FeRhSe2 (space group P-4m2); PBEsol; density of states within about 0.4 eV of the Fermi level 0.663 states/eV per atom
tetragonal ordered Hf1.5Ti0.5Pd (space group P4mm, No. 99), (110)-oriented surface, t_film = 6.8 Å; r2SCAN; density of states within about 0.2 eV of the Fermi level 0.940 states/eV per atom
hexagonal zirconium diselenide (space group P63mc, No. 186), 2D slab, number of layers: 4; HSE06+D3; mean distance to the nearest neighbour 2.684 Å; height between the outermost atoms 22.42 Å; mean spacing of the layers 6.429 Å
IrTe6I3 (space group R-3c), Cl substituting for I, 1 in 12; TPSSh; theoretical widest gap near the Fermi level 1.486 eV; theoretical gap between filled and empty levels 1.486 eV
rhombohedral TiCoPtGa (space group R3m, No. 160), neutral Co vacancy, 32-atom supercell; PBEsol; mean outward shift of the defect site's first shell of neighbours -0.028 Å; largest shift of a host atom 0.040 Å
rhombohedral CoPdNi2 (space group R3m, No. 160), (11-20)-oriented surface, t_film = 6.4 Å; PET-OMat-S (machine-learned potential); surface energy 1.96 J/m2
monoclinic Ru5Al6 (space group C2/m, No. 12), neutral Ru vacancy (site 3 of 3), in the aluminum-rich limit, using a cell of 33 atoms; r2SCAN; defect formation energy 0.23 eV
nickeline (nickel arsenide), neutral As antisite on the Ni site, 32-atom supercell; LDA; density of states within about 0.4 eV of the Fermi level 0.547 states/eV per atom
rhombohedral niobium gallium carbide (space group R3m, No. 160), neutral Nb vacancy (site 1 of 2), 28-atom supercell; r2SCAN; density of states within about 0.4 eV of the Fermi level 0.341 states/eV per atom
tetragonal MgRh4Ge6 (space group I-42m, No. 121), (001)-oriented surface, t_film = 13.6 Å; HSE06; theoretical band gap 0.00 eV
orthorhombic SnSi4C3Ge2 (space group Imm2, No. 44), 2D slab, thickness 1 layer; r2SCAN+rVV10 (remark: doubtful: differences from other cells or methods may come from unequal k-meshes, smearings or other settings); density of states within about 0.2 eV of the Fermi level 0.150 states/eV per atom
cubic Cs2NaScH6 (space group Fm-3m, No. 225), (110)-oriented surface, t_film = 12.5 Å; LDA+SOC; ionization energy 5.01 eV